r²SCAN gives LiGe2N3 [Cmc21] a hole mass in the heaviest direction of 6.05 mₑ, a holes' distance to the next band at their edge of 0.06 eV, a least vertical distance from the electrons' band to the next, near its edge of 1.86 eV and a holes' least distance to the next band, among the states near their edge of 0.00 eV.
In the lab, In2PbS4 (monoclinic) shows a density of 5.5 g/cm³. r²SCAN+rVV10 predicts that In2PbS4 [Fd-3m, no. 227] has a density of 5.19 g/cm³, an energy above competing phases of 105 meV/atom and a cohesive energy of 3.62 eV/atom.